Simulation summary

When a surface Hf atom (bonded to 3 O and 4 F, and to Cl of the adsorbate; 2.0 Å below the adsorbate-free surface's top heavy atom) beside intact adsorbed ZrCl4 on fluorinated monoclinic HfO2(-111) with a surface F density of 18.3 × 10¹⁴ cm⁻² (coverage 0.76 per nm²) is calculated with HSE06 ΔSCF on r2SCAN+rVV10 geometries (remark: its lab check passed, but had no case like this; the surface is metastable, as it has a lower form; partly dissociated, with a bond stretched by over 18%; its calibration, in a metal, may not carry over; less sure, as electrons probably drifted into a level that the hole pulls down; less sure for a transition metal in a compound), the Hf 4f7/2 binding energy (referenced to the vacuum level of the adsorbate-free surface, calibrated to one measured line) is 24.95 eV.